Simulation summary

Task: estimate the r2SCAN+rVV10 result for P42/mnm SnO2(110) on C2/m In2Ge2O7(010).
Answer: interfacial work of separation 1.19 J m-2, shortest nearest-neighbour distance across the interface 2.03 angstrom and interfacial dipole energy 0.602 eV

Q: What does r2SCAN+rVV10 with HSE06 band edges give for P3m1 CuScS2(11-20) on F-43m ZnTe(110)?
A: The VBM of CuScS$_{2}$ relative to ZnTe is -0.345 eV and the CBM of CuScS$_{2}$ relative to ZnTe is -0.530 eV.

Task: estimate the r2SCAN meta-GGA result for Zr2Si (I4/mcm).
Answer: bulk modulus 132 GPa

Task: estimate the dielectric-dependent PBE0 result for the 4H-SiC/a-Si$_{0.8}$Sc$_{0.2}$O$_{1.9}$ interface (remark: a learned potential made the glass).
Answer: theoretical band-gap energy of the gate insulator 9.05 eV

Q: What does r2SCAN+rVV10 with HSE06 band edges give for orthorhombic PdGe(011) deposited on InSe(0001) [P6$_{3}$/mmc] (remark: this method failed a lab check: a barrier's change between two metals on one substrate)?
A: The φ$_{Bn}$ is -0.113 eV and the φ$_{Bp}$ is 1.24 eV.

Task: estimate the r2SCAN+rVV10 with HSE06 band edges result for CdBr2 on MoTe2.
Answer: CBM of CdBr$_{2}$ relative to MoTe$_{2}$ 0.178 eV

Q: What does r2SCAN+rVV10 give for Im-3m V(100) on P63/mmc MgMoN2(10-12)?
A: The shortest nearest-neighbour distance across the interface is 1.93 angstrom and the interfacial dipole energy is -0.372 eV.

Q: What does r2SCAN+rVV10 give for orthorhombic NiGe(001) with a cubic YNi$_{2}$(100) overlayer?
A: The interfacial work of separation is 3.46 J m-2, the shortest nearest-neighbour distance across the interface is 2.23 angstrom and the work function difference (YNi$_{2}$ minus NiGe) is -1.77 eV.

Q: What does r2SCAN+rVV10 with HSE06 band edges give for MgBr2 on WTeSe?
A: The CBM of MgBr$_{2}$ relative to WTeSe is 1.74 eV.

Q: What does r2SCAN+rVV10 give for Ag(001) on SrHfO3(001) (orthorhombic perovskite structure) (remark: this method failed a lab check: a work of adhesion's change between two substrates)?
A: The interfacial work of separation is 0.940 J m-2, the adhesion work (no more than twice the surface energy of the metal) is 0.935 J m-2 and the Young's contact angle is 106 degrees.

Task: estimate the r2SCAN+rVV10 with HSE06 band edges result for Fm-3m PbSe(100) on F-43m InP(100), fit 2.
Answer: VBM of PbSe relative to InP 0.540 eV and CBM of PbSe relative to InP -0.531 eV

Task: estimate the r2SCAN+rVV10 result for Fm-3m Al(110) on Fm-3m KBr(110), fit 3 (remark: this method failed a lab check: work of separation).
Answer: interfacial work of separation 0.289 J m-2

Q: What does HSE06 + SOC give for the In$_{0.0625}$Al$_{0.625}$Ga$_{0.3125}$Sb/AlGaSb (43.75% Al) heterojunction, (001) orientation, at the in-plane lattice constant of GaSb?
A: The CBM of Al$_{0.4375}$Ga$_{0.5625}$Sb relative to In$_{0.0625}$Al$_{0.625}$Ga$_{0.3125}$Sb is -0.0970 eV, the VBM of In$_{0.0625}$Al$_{0.625}$Ga$_{0.3125}$Sb relative to Al$_{0.4375}$Ga$_{0.5625}$Sb is -0.0590 eV, the theoretical band gap E$_{g}$ of In$_{0.0625}$Al$_{0.625}$Ga$_{0.3125}$Sb is 1.28 eV and the theoretical band gap E$_{g}$ of Al$_{0.4375}$Ga$_{0.5625}$Sb is 1.12 eV.

Task: estimate the r2SCAN+rVV10 with HSE06 band edges result for a film of cubic GaP(110) on cubic RaF$_{2}$(110), coincidence cell 3.
Answer: VBM of GaP relative to RaF$_{2}$ 2.43 eV and CBM of GaP relative to RaF$_{2}$ -3.16 eV

Q: What does r2SCAN+rVV10 give for monolayer SnSe2 on As(01-12)?
A: The W$_{ad}$ (unrelaxed) is 0.349 J m-2, the out-of-plane spacing between the 2D layer and the electrode is 3.27 angstrom, the WF of the contact is 4.65 eV and the vacuum level change (sheet-covered minus bare surface) is 0.546 eV.

Task: estimate the r2SCAN+rVV10 result for P42/mnm Ti2N(210) on F-43m ZnS(110) (remark: this method failed a lab check: work of separation).
Answer: interfacial work of separation 2.24 J m-2

Q: What does r2SCAN+rVV10 give for P63/mmc TiSe(10-10) on Fd-3m ScNi2(100)?
A: The interfacial work of separation is 2.32 J m-2, the shortest nearest-neighbour distance across the interface is 2.32 angstrom and the work function difference (TiSe minus ScNi$_{2}$) is -0.350 eV.

Q: What does r2SCAN+rVV10 give for R-3m RbTmO2(10-14) on I41/amd TiO2(101)?
A: The interfacial work of separation is 0.869 J m-2, the shortest nearest-neighbour distance across the interface is 1.77 angstrom and the interfacial dipole energy is -2.10 eV.

Q: What does r2SCAN+rVV10 give for tetragonal AgYTe$_{2}$(001) with a cubic TaC(100) overlayer?
A: The shortest nearest-neighbour distance across the interface is 2.88 angstrom and the interfacial dipole energy is -0.505 eV.

Task: estimate the r2SCAN+rVV10 with HSE06 band edges result for monolayer SrFI stacked on monolayer MoTeSe (remark: this method failed a lab check: barrier for holes).
Answer: VBM of MoTeSe relative to SrFI 1.47 eV

Q: What does r2SCAN+rVV10 with HSE06 band edges give for hexagonal NdGa$_{2}$(0001) deposited on orthorhombic Ag$_{2}$GeS$_{3}$(100) (remark: this method failed a lab check: a barrier's change between two metals on one substrate; 4f levels left out)?
A: The φ$_{Bn}$ is -0.319 eV and the φ$_{Bp}$ is 1.94 eV.

Task: estimate the r2SCAN+rVV10 result for orthorhombic Sr$_{2}$PdO$_{3}$(001) with a cubic Ag(110) overlayer.
Answer: shortest nearest-neighbour distance across the interface 2.28 angstrom and interfacial dipole energy 1.88 eV

Q: What does r2SCAN+rVV10 give for the Fe(110)/NaTaO$_{3}$(001) interface?
A: The vertical distance across the interface is 1.43 angstrom.

Task: estimate the r2SCAN+rVV10 result for orthorhombic Si$_{2}$N$_{2}$O(010) with a cubic Nb(100) overlayer, coincidence cell 4.
Answer: shortest nearest-neighbour distance across the interface 2.07 angstrom and interfacial dipole energy -1.26 eV